DFT results

[r²SCAN+U] TlAcMn2O6 (Imm2): resistivity times mean free path along worst axis = 30.3 ×10⁻¹⁶ Ω m², spin polarisation of current = 71 %
[r²SCAN] TaTi3 (Cmcm, orthorhombic): resistivity times mean free path along worst axis = 11.9 ×10⁻¹⁶ Ω m²